Computed values

According to RPBE, HfTi<sub>3</sub>Nb<sub>2</sub>N<sub>6</sub> (space group P3m1) (at 2 GPa) has a DOS near E<sub>F</sub> (about ±0.4 eV) of 0.419 states/eV per atom. At the GGA-PBEsol level, MoAs (space group P6<sub>3</sub>/mmc) shows an enthalpy of formation of -0.23 eV per atom. According to r²SCAN+D3(BJ), AuF (space group I4/mmm) (remark: doubtful) has a DOS near E<sub>F</sub> (about ±0.2 eV) of 0.987 states/eV per atom. At the GGA-PBEsol level, millerite-type NiSe shows a DOS near E<sub>F</sub> (about ±0.2 eV) of 0.522 states/eV per atom. According to GGA-PBE, TiVO<sub>4</sub> (space group Pc) (+1.5% biaxial strain parallel to (001)) has a calculated E<sub>g</sub> of 0.00 eV. According to HSE06@PBE, SnWO<sub>5</sub> (space group Pmn2<sub>1</sub>) has a calculated E<sub>g</sub> of 2.66 eV. At the GGA-PBE level, Y3Ti2AlO9 (space group P-3m1) shows a calculated E<sub>g</sub> of 0.00 eV. According to DFT-LDA, La<sub>3</sub>Si<sub>2</sub> (space group P4/mbm) (at 4 GPa) has a cell parameter a of 7.642 Å, a c-axis lattice parameter of 4.241 Å, a ρ of 6.342 g/cm³, an average nearest-neighbor distance of 2.806 Å, a d<sub>min</sub>(La–first shell) of 3.096 Å and a d<sub>max</sub> from La to its first coordination shell of 3.127 Å. Measurements on La3Si2 (P4/mbm) at ambient pressure find a = 7.87, c = 4.5 Å and a density of 5.633 g/cm³ (X-ray).